Simulation summary

Pt<sub>5</sub>AgAs (P4/mmm) by r2SCAN => average volume per atom 16.2 Å³/atom
YZr2N3 (P-3m1) by r2SCAN => modulus of rigidity 158 GPa, Young's modulus 385 GPa
Cu<sub>5</sub>Ge<sub>2</sub> (Cmcm), interstitial O atom by r2SCAN => effective volume of one added oxygen atom 12.0 Å³, change in total magnetic moment of the cell on adding one O atom 0.00 μ_B
PbLaCuS<sub>3</sub> (Pnma) by r2SCAN+rVV10 => average volume per atom 22.0 Å³/atom